Simulation summary

## CeTcH4 in No. 40
r2SCAN results
total magnetic moment per atom: 0.00 μB/atom

## MnNi14Ga in No. 38
r2SCAN results
total magnetic moment per atom: 0.81 μB/atom